| compound | space group | theory | remark | result | measured |
|---|---|---|---|---|---|
| Ag2MnAlS4 | I-4 | DFT (r2SCAN) | metallic, and in good metals electrons carry most of the heat | bulk over shear modulus 4.83; longitudinal sound speed 4.52 km/s; transverse sound speed 1.82 km/s; mean sound speed 2.06 km/s; Debye temperature 221 K; minimum lattice thermal conductivity 0.59 W/(m K) | - |
| NbMoTe4 | Pm | r2SCAN+rVV10 | - | quadrupole coupling size (Mo) 3.52 MHz; highest NQR line (Mo) 1.05 MHz | - |
| MgZrAu6 | C2/m | DFT (r2SCAN) | - | resistivity times mean free path along worst axis 23.7 ×10⁻¹⁶ Ω m² | - |
| SrMg2BiSb | P3m1 | r2SCAN+rVV10 | - | electrons per atom (filled shells, Sb 5p) 5.0; band centre from the valence band top (filled shells, Sb 5p) -1.99 eV | - |
| ZnMn3O(PO4)3 | P21/m | hybrid DFT (HSE06) | - | calculated band gap 2.44 eV | - |
| ZrCo2GaAl4 | I4/mmm | DFT (r2SCAN) | - | mean Bader basin volume (Zr) 15.6 Å³; mean Bader basin volume (Co) 21.2 Å³; mean Bader basin volume (Ga) 20.3 Å³; mean Bader basin volume (Al) 9.0 Å³ | - |
| La2AgSe | Cmcm | r2SCAN+rVV10 | - | width of hyperbolic range 0.00 eV; mean interband ε2 from 800 to 2500 nm 28 | - |
| LiInGaCl5 | C2/c | r2SCAN+rVV10 | - | field gradient Vzz (Li) -0.23 ×10²¹ V/m²; field gradient's asymmetry (Li) 0.14; quadrupole coupling size (Li) 0.225 MHz; highest NQR line (Li) 0.113 MHz; field gradient Vzz (In) -9.13 ×10²¹ V/m²; field gradient's asymmetry (In) 0.28 | - |
| Na2TcF6 | P-3m1 | DFT (r2SCAN) | - | nearest neighbours (Tc–F) 1.94 Å; nearest neighbours (Na–F) 2.38 Å | - |
| Co2Ni8Zn | C2/m | DFT (r2SCAN) | - | elastic constant (C11) 356 GPa; elastic constant (C12) 166 GPa; elastic constant (C13) 104 GPa; elastic constant (C22) 271 GPa; elastic constant (C23) 174 GPa; elastic constant (C33) 358 GPa | - |
| Bi3O3S | R-3 | DFT (r2SCAN) | - | states at the Fermi level per eV per atom of its element (Bi 6s) 0.034; states at the Fermi level per eV per atom of its element (Bi 6p) 0.35; states at the Fermi level per eV per atom of its element (O 2p) 0.11; states at the Fermi level per eV per atom of its element (S 3p) 0.056 | - |
| Sr3Au4In4 | Immm | DFT (r2SCAN) | - | reflectance (450 nm) 55 %; reflectance (550 nm) 51 %; reflectance (633 nm) 57 %; reflectance (650 nm) 57 % | - |
| BiCrO4 | P21/c | r2SCAN+U+rVV10 | - | mean electron effective mass 6.50 electron masses | - |
| BaNi4As2 | R-3m | DFT (r2SCAN) | - | shear modulus 27.8 GPa; Young's modulus 76.7 GPa; Poisson ratio 0.38; density 7.54 g/cm³; hydrostatic bulk modulus 107 GPa; universal anisotropy index 44 | - |
| LaAcNi2Sb2 | P-3m1 | DFT (r2SCAN) | - | states at the Fermi level per eV per atom of its element (Sb 5p) 0.12 | - |
| YPdPt2Ga2 | P-3m1 | DFT (r2SCAN) | - | interband ε2 (3 eV) 9.6; interband ε2 (5 eV) 7.8 | - |
| CuCo2S4 | Fd-3m | DFT (r2SCAN) | - | shear modulus 47.2 GPa; Young's modulus 126 GPa; Poisson ratio 0.33; density 4.91 g/cm³; hydrostatic bulk modulus 124 GPa; universal anisotropy index 0.05 | density = 4.83 g/cm³ (carrollite, calculated from X-ray cell) |
| TlAc2OsO8 | P-1 | hybrid DFT (HSE06) | - | calculated least direct gap 1.52 eV | - |
| Y2Hf2Sn2N | I4/mmm | DFT (r2SCAN) | - | reflectance (450 nm) 45 %; reflectance (550 nm) 50 %; reflectance (633 nm) 49 %; reflectance (650 nm) 49 % | - |
| Ca2Rh4Ga3Sn | P-4m2 | DFT (r2SCAN) | - | colour CIELAB (L*) 82; colour CIELAB (a*) -2; colour CIELAB (b*) 4; colour CIELAB (C*) 4 | - |
| CaNi2Al | Pmmn | DFT (r2SCAN) | - | width of hyperbolic range 0.00 eV; mean interband ε2 from 800 to 2500 nm 29 | - |
| C16H13N3S2 | P21 | r2SCAN+rVV10 | - | electron density of states mass 3.7 m_e; effective density of conduction states at 300 K 1.8e+20 per cm³; distance to the next conduction band 0.14 eV; hole mass 4.7 m_e; hole density of states mass 4.3 m_e; effective density of valence states at 300 K 2.3e+20 per cm³ | - |
| Ba2Sr13 | P-1 | DFT (r2SCAN) | metallic, and in good metals electrons carry most of the heat | bulk over shear modulus 1.90; longitudinal sound speed 2.61 km/s; transverse sound speed 1.45 km/s; mean sound speed 1.62 km/s; Debye temperature 125 K; minimum lattice thermal conductivity 0.21 W/(m K) | - |
| MnGa12 | Im-3m | DFT (r2SCAN) | - | bulk modulus 67 GPa | - |
| WO(PO4) | Fddd | hybrid DFT (HSE06) | - | calculated band gap 0.83 eV | - |
| Ag6RhF12 | R-3 | DFT (r2SCAN) | - | field gradient Vzz (Ag) 3.94 ×10²¹ V/m²; field gradient's asymmetry (Ag) 0.46; field gradient Vzz (Rh) -2.93 ×10²¹ V/m²; field gradient's asymmetry (Rh) 0.00 | - |
| La3TaO7 | Cmmm | DFT (r2SCAN) | - | calculated least direct gap slope with log volume -0.62 eV; hydrostatic bulk modulus 142 GPa | - |
| La4RuPd3 | Pmm2 | DFT (r2SCAN) | - | elastic constant (C44) 33.0 GPa; elastic constant (C55) 15.8 GPa; elastic constant (C66) 21.7 GPa | - |
| Mg3Co3Si8 | F-43m | DFT (r2SCAN) | - | nearest neighbours (Co–Si) 2.27 Å; nearest neighbours (Mg–Co) 2.70 Å; nearest neighbours (Mg–Si) 2.87 Å | - |
| Zr6RuRh5 | Cmmm | DFT (r2SCAN) | - | wavelength (dip in reflectance) 490 nm; reflectance (dip in reflectance) 37 % | - |
| LaMo2O6 | P21 | r2SCAN+U | - | hole mass (along b) 3.9 m_e; hole mass (along [101]) 4.8 m_e | - |
| Sr2Ag2In3 | C2/m | DFT (r2SCAN) | metallic, and in good metals electrons carry most of the heat | bulk over shear modulus 2.31; longitudinal sound speed 3.26 km/s; transverse sound speed 1.71 km/s; mean sound speed 1.91 km/s; Debye temperature 190 K; minimum lattice thermal conductivity 0.41 W/(m K) | - |